Computed values

- cubic CsH(100) covered by trigonal TiTe2(0001): r2SCAN+rVV10 with HSE06 band edges (remark: this method failed a lab check: a barrier's change between two metals on one substrate) electron Schottky barrier 2.79 eV, hole Schottky barrier 0.435 eV
- Cmcm ZrSi2(021) on F-43m ZnS(110): r2SCAN+rVV10 with HSE06 band edges (remark: this method failed a lab check: a barrier's change between two metals on one substrate) electron Schottky barrier 0.833 eV, hole Schottky barrier 2.57 eV
- Ti/ZnS(110): r2SCAN with HSE06 band edges (remark: this method failed a lab check: a barrier's change between two contacts on one III–V crystal; this method failed a lab check: a barrier's change between two nitrides or other such compounds on Si or Ge) electron Schottky barrier 0.605 eV, hole Schottky barrier 2.75 eV [measured: Ti on ZnS: Schottky barrier for electrons = 1.1 eV (300 K)]
- orthorhombic InI(010) covered by cubic FeNi3(100): r2SCAN+rVV10 with HSE06 band edges (remark: this method failed a lab check: a barrier's change between two metals on one substrate) electron Schottky barrier 0.141 eV, hole Schottky barrier 1.28 eV
- cubic GaSb(110) covered by orthorhombic IrGe(011): r2SCAN+rVV10 with HSE06 band edges (remark: this method failed a lab check: a barrier's change between two metals on one substrate) electron Schottky barrier 0.620 eV, hole Schottky barrier -0.00614 eV
- cubic CaSe(100) covered by orthorhombic Co2Si(001): r2SCAN+rVV10 with HSE06 band edges (remark: this method failed a lab check: a barrier's change between two metals on one substrate) electron Schottky barrier 0.849 eV, hole Schottky barrier 2.00 eV
- orthorhombic PdP2O6(210) covered by trigonal Sb2Te(0001): r2SCAN+rVV10 with HSE06 band edges (remark: this method failed a lab check: a barrier's change between two metals on one substrate) electron Schottky barrier 2.26 eV, hole Schottky barrier 1.70 eV
- monolayer MoS2 on Cu(111): r2SCAN+rVV10 with HSE06 band edges (remark: this method failed a lab check: a barrier's change between two contacts, against spectra) electron Schottky barrier 0.493 eV, hole Schottky barrier 1.58 eV
- TiSi2/Ga2AsSb(110): r2SCAN with HSE06 band edges (remark: this method failed a lab check: a barrier's change between two contacts on one III–V crystal; this method failed a lab check: a barrier's change between two nitrides or other such compounds on Si or Ge) electron Schottky barrier 0.101 eV, hole Schottky barrier 0.311 eV
- monolayer HfSe2/PtTe2: r2SCAN+rVV10 with HSE06 band edges (remark: this method failed a lab check: a barrier's change between two contacts, against spectra) electron Schottky barrier 0.227 eV, hole Schottky barrier 0.909 eV
- Pb/Cd2SeTe(001): r2SCAN with HSE06 band edges (remark: this method failed a lab check: a barrier's change between two contacts on one III–V crystal; this method failed a lab check: a barrier's change between two nitrides or other such compounds on Si or Ge) electron Schottky barrier -0.0548 eV, hole Schottky barrier 1.15 eV
- Dy on GaP(001): r2SCAN with HSE06 band edges (remark: this method failed a lab check: a barrier's change between two contacts on one III–V crystal; this method failed a lab check: a barrier's change between two nitrides or other such compounds on Si or Ge; 4f levels left out) electron Schottky barrier 1.04 eV, hole Schottky barrier 1.19 eV
- monolayer GaSe on VSe2: r2SCAN+rVV10 with HSE06 band edges (remark: this method failed a lab check: a barrier's change between two contacts, against spectra) electron Schottky barrier 1.74 eV, hole Schottky barrier 1.25 eV
- Ir(111)/CaSnO3(001): r2SCAN+rVV10 with HSE06 band edges electron Schottky barrier 1.22 eV
- cubic In2O3(110) covered by hexagonal MoC(10-10): r2SCAN+rVV10 with HSE06 band edges (remark: this method failed a lab check: a barrier's change between two metals on one substrate) electron Schottky barrier -0.292 eV, hole Schottky barrier 2.90 eV
- Ti5Ge3/Cd2SeTe(001): r2SCAN with HSE06 band edges (remark: this method failed a lab check: a barrier's change between two contacts on one III–V crystal; this method failed a lab check: a barrier's change between two nitrides or other such compounds on Si or Ge) electron Schottky barrier -0.193 eV, hole Schottky barrier 1.29 eV
- hexagonal K3Sb(0001) covered by 1T'-MoTe2(001): r2SCAN+rVV10 with HSE06 band edges (remark: this method failed a lab check: a barrier's change between two metals on one substrate) electron Schottky barrier 0.656 eV, hole Schottky barrier 0.213 eV
- rhombohedral GaBO3(10-11) covered by fcc Au(111): r2SCAN+rVV10 with HSE06 band edges (remark: this method failed a lab check: a barrier's change between two metals on one substrate) electron Schottky barrier 2.80 eV, hole Schottky barrier 3.50 eV
- cubic CaO(100) covered by C15 NdPt2(100): r2SCAN+rVV10 with HSE06 band edges (remark: this method failed a lab check: a barrier's change between two metals on one substrate; 4f levels left out) electron Schottky barrier 1.87 eV, hole Schottky barrier 3.45 eV
- orthorhombic Ta3N5(001) covered by hexagonal Cd(0001): r2SCAN+rVV10 with HSE06 band edges (remark: this method failed a lab check: a barrier's change between two metals on one substrate) electron Schottky barrier 0.411 eV, hole Schottky barrier 1.82 eV
- cubic LiCl(100) covered by bcc Mo(100): r2SCAN+rVV10 with HSE06 band edges (remark: this method failed a lab check: a barrier's change between two metals on one substrate) electron Schottky barrier 2.72 eV, hole Schottky barrier 5.17 eV
- tetragonal PrOCl(001) covered by fcc Al(100): r2SCAN+rVV10 with HSE06 band edges (remark: this method failed a lab check: a barrier's change between two metals on one substrate; 4f levels left out) electron Schottky barrier 2.03 eV, hole Schottky barrier 3.86 eV
- cubic SrS(100) covered by cubic SrMg(100): r2SCAN+rVV10 with HSE06 band edges (remark: this method failed a lab check: a barrier's change between two metals on one substrate) electron Schottky barrier 0.616 eV, hole Schottky barrier 2.80 eV
- monolayer MoSSe (S side down)/Pt(110): r2SCAN+rVV10 with HSE06 band edges (remark: this method failed a lab check: a barrier's change between two contacts, against spectra) electron Schottky barrier 0.755 eV, hole Schottky barrier 1.19 eV
- Er3Si5/CdSe(000-1): r2SCAN with HSE06 band edges (remark: this method failed a lab check: a barrier's change between two contacts on one III–V crystal; this method failed a lab check: a barrier's change between two nitrides or other such compounds on Si or Ge; 4f levels left out) electron Schottky barrier -0.860 eV, hole Schottky barrier 2.27 eV
- Fm-3m Co(100) on P42/mnm SnO2(100): r2SCAN+rVV10 with HSE06 band edges (remark: this method failed a lab check: a barrier's change between two metals on one substrate) electron Schottky barrier -0.227 eV, hole Schottky barrier 3.08 eV
- hexagonal GaN(10-10) covered by orthorhombic Ni3B(001): r2SCAN+rVV10 with HSE06 band edges (remark: this method failed a lab check: a barrier's change between two metals on one substrate) electron Schottky barrier 0.909 eV, hole Schottky barrier 2.29 eV
- orthorhombic SrH2(100) covered by cubic FeCo(110): r2SCAN+rVV10 with HSE06 band edges (remark: this method failed a lab check: a barrier's change between two metals on one substrate) electron Schottky barrier 1.20 eV, hole Schottky barrier 3.01 eV
- Mg/BeTe(110): r2SCAN with HSE06 band edges (remark: this method failed a lab check: a barrier's change between two contacts on one III–V crystal; this method failed a lab check: a barrier's change between two nitrides or other such compounds on Si or Ge) electron Schottky barrier 1.20 eV, hole Schottky barrier 1.21 eV
- P63/mmc Ti2GaC(0001) on P63mc AlN(10-10), fit 4: r2SCAN+rVV10 with HSE06 band edges (remark: this method failed a lab check: a barrier's change between two metals on one substrate) electron Schottky barrier 2.44 eV, hole Schottky barrier 3.21 eV
- CuZn(110)/AlF3(01−12): r2SCAN+rVV10 with HSE06 band edges electron Schottky barrier 2.04 eV
- cubic SrO(100) covered by cubic TaN(100): r2SCAN+rVV10 with HSE06 band edges (remark: this method failed a lab check: a barrier's change between two metals on one substrate) electron Schottky barrier 0.826 eV, hole Schottky barrier 3.95 eV